Computed values

amorphous phase of In-Ga-Zn-O with 2:1:2 cation stoichiometry, H atom (of a hydroxyl; nearest O at 0.976 and 2.31 Å; its O has Zn at 2.03 Å (which has 5 O), Zn at 2.10 Å (4 O), In at 2.23 Å (5 O)) at interstitial H (charge +1; as a hydroxyl; nearest metals Zn at 2.5 Å, Zn at 2.6 Å, In at 2.8 Å, Zn at 2.9 Å and Zn at 3.0 Å)
functional: r2SCAN
remark: such values missed their lab check, which had only other elements; a learned potential made the glass
²H QCC (C_Q): 0.270 MHz
electric field gradient asymmetry parameter: 0.02

amorphous In-Ga-Zn oxide (In:Ga:Zn = 4:2:3), O atom (neighbours In at 2.10 Å (which has 5 O), In at 2.11 Å (5 O), In at 2.17 Å (6 O); H at 2.09 Å; 2.09 Å from the defect) at interstitial H (charge 0; as H on metal; nearest metals Zn at 1.8 Å, Ga at 2.6 Å, Zn at 2.8 Å, In at 2.8 Å and In at 3.1 Å)
functional: HSE06 on r2SCAN geometries
remark: a learned potential made the glass; the structure isn't a minimum in HSE06; this form is never the stable one in HSE06
¹⁷O isotropic hyperfine coupling constant: -44.3 MHz
smallest-magnitude principal value of the ¹⁷O hyperfine tensor: -28.9 MHz
oxygen-17 principal hyperfine parameter A of intermediate magnitude: -29.2 MHz
principal ¹⁷O hyperfine coupling constant of largest magnitude: -74.7 MHz

Si-terminated bare CoSi2(111) surface (outermost trilayer Si-Co-Si), surface Co atom (bonded to H and 7 Si; 0.6 Å below the adsorbate-free surface's top heavy atom) beside reacted SiH2(NHtBu)2 (split into C8H21N2Si (on Co and Si) and H (on Co and Si)), surface concentration Γ = 0.91 nm⁻²
functional: RPBE ΔSCF on r2SCAN+rVV10 geometries
remark: its lab check passed, but had no case like this; its calibration, in a metal, may not carry over; other products may be lower
Fermi-referenced Co 2p3/2 XPS binding energy calibrated to a single measured peak: 778.54 eV

the gas-phase reaction RuHI2 → RuI + HI
functional: r2SCAN-D4//PBE0-D3(BJ)
remark: not checked against measurements; the saddle lies below the separated products
ΔH‡_298K for a single step: 157.7 kJ mol⁻¹

HfO2:(Y,F) in the polar Pca2₁ phase, 3.12% cation-site Y and 1.56% anion-site F, zero stress, single Hf31YO63F SQS, homogeneous polarization switching via Pbcm, O ions crossing the cation planes
functional: LDA
remark: the same calculation in r2SCAN+rVV10 missed its lab check; real films switch at far lower fields
intrinsic coercive field from the maximum slope of the switching path, forward: 18.1 MV/cm
intrinsic Ec from the steepest slope of the path (backward): 18.1 MV/cm

the aqueous equilibrium [SnCl2(OH)2(H2O)2] ⇌ [SnCl2(OH)3(H2O)]⁻ + H⁺
functional: LC-ωPBE-D3(BJ)/SMD//B3LYP-D4 with no outer waters and a literature proton hydration energy
remark: the same calculation in ωB97M-V/SMD missed its lab check; the method's mean absolute error on like measurements is 4.1 log units
negative base-10 logarithm of the acid dissociation constant at 25 °C: 3.0

the reaction CH2CH* → CH2C* + H* on Si-terminated C49-TiSi2(021) (axes a < c < b)
functional: optB88-vdW//rev-vdW-DF2
remark: not checked against measurements
reaction energy E_rxn, non-interacting separate adsorbates: 0.27 eV

amorphous InGaZnO4 quenched at 270 K/ps, O atom (bonded to 3 In and 1 Zn; 3.60 Å from the defect) at an O vacancy holding one H (charge +1; as H on metal; the missing O was bonded to 2 In and 2 Zn; nearest metals Zn at 1.7 Å, Zn at 2.0 Å, In at 2.1 Å, In at 3.0 Å and In at 3.5 Å)
functional: LAK on r2SCAN geometries
remark: such values missed their lab check; a learned potential made the glass
C_Q(¹⁷O): 3.10 MHz

alpha-aluminum oxide (R-3c), complex of a silicon substitutional on aluminum and the hydrogen interstitial (Si(Al)–H(i)), charge state 0, C1 symmetry
functional: PBEsol at r2SCAN's lattice
remark: the structure may be metastable in r2SCAN
silicon–hydrogen bond distance in the defect center: 1.421 angstrom

Ruddlesden-Popper phase Sr2TiO4 with 2 Hf substituted for Ti in a cell of 4 formula units, lowest arrangement found, stress-free, space group P21/c, the ideal Ruddlesden-Popper cell's axes a ≤ b
functional: r2SCAN+rVV10
remark: this method missed its lab check
polar soft-mode frequency ωSM along a: 129 1/cm
soft phonon frequency for polarization along b: 129 1/cm
soft-mode frequency ωs in the c direction: 225 1/cm
soft-mode fraction of the ionic dielectric constant along a: 0.22
relative contribution of the soft mode to the lattice dielectric constant along b: 0.22
relative contribution of the soft mode to the lattice dielectric constant along c: 0.16

an O vacancy holding one H in amorphous In-Zn oxide (In:Zn = 1:1), charge 0, with H bonded to Zn at 1.77 Å, In at 1.84 Å, and 2.38 Å from the nearest O
functional: r2SCAN
remark: a learned potential made the glass
QB(H): -0.43 e

amorphous SiO2 with 4.1 OH per nm², etch step (*O)2SiF2 + HF(g) → (*O)SiF3 + *OH (HF breaking the Si-O back bond; once the site has reacted with 1 HF), at a site where one Si atom starts bonded to F at 1.57, F at 1.58, O at 1.59, O at 1.61 Å, 1.45 nm² cell
functional: RPBE//r2SCAN+rVV10
remark: r2SCAN+rVV10 missed its lab check on barriers; one patch of a glass that a learned potential made; one site of one small amorphous model; the surface is metastable, as it has a lower form
barrier height measured from the adsorbed state: 1.41 eV
transition-state energy relative to the separated reactants: 1.13 eV
backward reaction barrier: 1.62 eV